Simulation summary

Crystal, Case, Functional, Remark, Result
"near-interface As dangling-bond trap with Al, Ga and In back bonds (one of each) for Al₂O₃ on As-terminated In₀.₅Ga₀.₅As(001)", "1.0 Å into the In0.5Ga0.5As from interface 2, the lower As-terminated (001) face of In0.5Ga0.5As against Al2O3, total charge 0, reaction: As-H + HCl → As-Cl + H2", r²SCAN, "one path at one site in one model; an end point may not be fully relaxed; more than one step, with one saddle converged; not checked against measurements", E(TS) w.r.t. isolated passivated site (q = 0) + gas-phase HCl 1.46 eV
Ge DB backed by three O atoms near the Ge(001)/GeO₂ interface, "3.7 Å into the amorphous GeO2 from interface 2, total charge 0, reaction: Ge-H + HCl → Ge-Cl + H2", HSE06, one path at one site in one model; not checked against measurements, "E(TS) w.r.t. isolated passivated site (q = 0) + gas-phase HCl 2.56 eV; energy of the final state with respect to the neutral passivated site alone and a free HCl molecule 0.51 eV; ΔE(∞), reactants and products each at infinite separation 0.21 eV"